First-principles data

Calculations on mercury at the hafnium position in monoclinic hafnium oxide (charge -1, spin 1/2, about C1 symmetry, nucleus: O with 3 Hf at 2.05 to 2.14 Å, 2.67 Å from the atom with the most spin) with r2SCAN on HSE06 geometries (remark: in a test radical the isotropic part was over 25% off the all-electron value) yield a Fermi contact hyperfine coupling a$_{iso}$ of ¹⁷O of -5.43 MHz and a uniaxial hyperfine constant b of the oxygen-17 nucleus (A∥ = a + 2b) of -5.29 MHz.
Calculations on the complex formed by the oxygen vacancy and calcium at the aluminum position in sapphire (alumina) (charge +2, spin 1/2, about C1 symmetry, nucleus: O with 3 Al at 1.89 to 2.02 Å and 1 Ca at 2.78 Å, with the most spin) with hybrid DFT (HSE06) yield a Fermi contact hyperfine coupling a$_{iso}$ of ¹⁷O of -51.5 MHz, a uniaxial hyperfine constant b of the oxygen-17 nucleus (A∥ = a + 2b) of -121 MHz, a ¹⁷O quadrupole coupling constant of -13.1 MHz, an asymmetry parameter η of 0.18, a site spin magnetisation (Voronoi-cell integration) of 0.787 electrons and a s contribution to the site's PAW-sphere spin magnetisation of 0.012 electrons.
With r2SCAN on HSE06 geometries, we obtain for the complex formed by niobium at the zirconium position and lanthanum at the zirconium position in monoclinic zirconia in P2$_{1}$/c, monoclinic (charge +1, spin 1/2, about C1 symmetry, nucleus: O with 2 Zr at 2.06 to 2.11 Å, 1 O at 2.10 Å and 1 La at 2.36 Å, 2.1 Å from the atom with the most spin) (remark: a lower, rearranged state exists; in a test radical the isotropic part was over 25% off the all-electron value) a Fermi contact hyperfine coupling a$_{iso}$ of ¹⁷O of -79.0 MHz and a uniaxial hyperfine constant b of the oxygen-17 nucleus (A∥ = a + 2b) of -74.0 MHz.
With r2SCAN on HSE06 geometries, we obtain for the complex formed by lanthanum at the zirconium position and fluorine at the oxygen position in HZO in Pc, monoclinic (polar orthorhombic phase, Hf and Zr in alternate (001) planes, charge +1, spin 1/2, on the O site with 2 Hf and 1 Zr at a mean 2.11 Å, about C1 symmetry, nucleus: O with 1 O at 2.07 Å, 2 Hf at 2.20 to 2.33 Å and 2 Zr at 2.21 to 2.26 Å, 2.07 Å from the atom with the most spin) (remark: a lower, rearranged state exists; in a test radical the isotropic part was over 25% off the all-electron value) a Fermi contact hyperfine coupling a$_{iso}$ of ¹⁷O of -86.7 MHz and a uniaxial hyperfine constant b of the oxygen-17 nucleus (A∥ = a + 2b) of -62.7 MHz.